First-principles data

r2SCAN+rVV10 gives B-doped wurtzite AlN with B on 4.17% of cation sites ((0001) film at +1% biaxial strain, one quasi-random Al46B2N48 cell, uniform polarization reversal through the layered hexagonal structure) (remark: this method missed its lab check; real films switch at far lower fields) an ideal coercive field from the steepest point of the switching energy profile, forward of 34.3 MV/cm and a backward-switching intrinsic Ec, from the steepest gradient of the energy–polarization path of 34.3 MV/cm.
transition-state theory on ωB97M-V//r2SCAN+rVV10 gives the reaction O-H* + MoO2Br2 → O-MoO2Br* + HBr on β-Si3N4(0001) with 6.0 OH and 6.0 NH per nm² (1.50 nm² cell, gas at 10 Pa) (remark: r2SCAN+rVV10 missed its lab check on sticking probabilities; the slab has a lower form) a kB T² d ln k/dT for the reaction from the adsorbed state at 250 °C of 0.87 eV, a log10 of the rate constant from the adsorbed state in s⁻¹ at 250 °C of 5.2, a log10(k_rev/s⁻¹) at 250 °C of 8.5 and a log10 of the reaction probability at 250 °C of -6.0.